DFT results

## CoMn2OS5 in Cm, monoclinic
HSE12s results
magnetization M: 0.56 Bohr magnetons per atom

## Cu3Nb2O8 (0 1 0) surface in P-1, triclinic, 9.6 Å film
DFT-r2SCAN results
remark: not the ground state
magnetization M: 0.23 Bohr magnetons per atom

## MnPt3 in P6_3/mmc, hexagonal
GAM results
magnetization M: 1.09 Bohr magnetons per atom
experimental value: MnPt3 (Cu3Au type, Pm-3m): saturation moment per atom = 1.03 μB (77 K)

## Fe2O7PV, (010) thin film, about 8 Å thick ({11-20} on the underlying hexagonal axes), with S for the outermost O
DFT-r2SCAN results
magnetization M: 0.73 Bohr magnetons per atom

## AgAl4Co2 in R3m, rhombohedral
DFT-PBEsol results
magnetization M: 0.20 Bohr magnetons per atom

## FeMo2Ta3 in P4/mmm, tetragonal
DFT-HSE06 results
magnetization M: 0.19 Bohr magnetons per atom

## CaF6Mn (0 0 1) surface in Fm-3m, cubic, 12.1 Å film
DFT-PBEsol results
magnetization M: 0.38 Bohr magnetons per atom

## As4Fe (0 1 0) surface in C2/m, monoclinic, 11.2 Å film
DFT-PBEsol results
magnetization M: 0.14 Bohr magnetons per atom

## GaMn3 in P6_3/mmc, hexagonal
DFT-r2SCAN results
remark: not the ground state; doubtful: the cells may be in different spin or electronic states, so their differences needn't come from the stated change
magnetization M: 1.56 Bohr magnetons per atom
experimental value: GaMn3 (tetragonal D0_22, I4/mmm): saturation moment per atom = 0.25 μB (approximate value)

## BFeSr in P4/nmm, tetragonal
DFT-PBEsol results
magnetization M: 0.27 Bohr magnetons per atom

## MnO6PbZn2 in R3, rhombohedral
PBEsol+U results
magnetization M: 0.30 Bohr magnetons per atom

## Fe4NiPd4 (0 0 1) surface in I4/mmm, tetragonal, 7.2 Å film
HISS results
magnetization M: 1.71 Bohr magnetons per atom